## gas-phase dissociative electron attachment e⁻ + SiF3(OMe) → SiF3 + OCH3⁻
ωB97M-V//ωB97X-D3(BJ) results
remark: not checked against measurements
0 K thermochemical threshold energy: 3.93 eV

## the gas-phase ion-pair formation e⁻ + MoOClBr → MoOBr⁺ + Cl⁻ + e⁻
B2GP-PLYP-D3(BJ)//ωB97X-D3(BJ) results
remark: not checked against measurements
0 K thermochemical threshold energy: 9.03 eV

## gas-phase dissociative electron attachment e⁻ + Te(SiMe3)Cl → Te(SiMe3)⁻ + Cl
ωB97M-V//ωB97X-D3(BJ) results
remark: not checked against measurements
0 K thermochemical threshold energy: 0.46 eV

## Br atom elimination from AlBr₂ upon gas-phase electron capture to leave the AlBr⁻ anion
ωB97M-V//ωB97X-D3(BJ) results
remark: not checked against measurements
0 K thermochemical threshold energy: 2.00 eV

## reaction TeO(OH)₂(g) + e⁻ → TeO(OH)⁺(g) + OH⁻(g) + e⁻
PBE0-D3(BJ)//ωB97X-D3(BJ) results
remark: not checked against measurements
0 K thermochemical threshold energy: 10.30 eV

## gas-phase DEA reaction HNiPr₂ + e⁻ → NiPr₂ + H⁻, parent molecule: diisopropylamine
CCSD(T)//ωB97X-D3(BJ) results
remark: not checked against measurements
0 K thermochemical threshold energy: 3.26 eV

## gas-phase dissociative electron attachment e⁻ + ZnEt(vinyl) → ZnEt + C2H3⁻
r2SCAN-D4//ωB97X-D3(BJ) results
remark: not checked against measurements
0 K thermochemical threshold energy: 2.69 eV

## gas-phase ion-pair formation e⁻ + AcOnBu → nBu⁺ (rearranged) + OAc⁻ + e⁻, parent molecule: butyl acetate
PBE0-D3(BJ)//ωB97X-D3(BJ) results
remark: not checked against measurements
0 K thermochemical threshold energy: 7.60 eV

## dissociative electron ionisation of an isolated SiH₂(C₂H₄) molecule giving neutral SiH(C₂H₄), H⁺ and 2 outgoing electrons
B2GP-PLYP-D3(BJ)//ωB97X-D3(BJ) results
remark: not checked against measurements
0 K thermochemical threshold energy: 17.40 eV

## gas-phase dissociative ionization e⁻ + i-C3F7CN → CF3CFCN + CF3⁺ + 2 e⁻, parent molecule: heptafluoroisobutyronitrile
ωB97M-V//ωB97X-D3(BJ) results
0 K thermochemical threshold energy: 12.39 eV

## electron-induced dipolar dissociation of gaseous YCl₂(SH) into Cl⁻ and YCl(SH)⁺
ωB97M-V//ωB97X-D3(BJ) results
remark: not checked against measurements
0 K thermochemical threshold energy: 8.17 eV

## gas-phase electron-impact dissociative ionization MoF₄(NH₂) + e⁻ → NH₂⁺ + MoF₄ + 2e⁻
r2SCAN-D4//ωB97X-D3(BJ) results
remark: not checked against measurements
0 K thermochemical threshold energy: 14.22 eV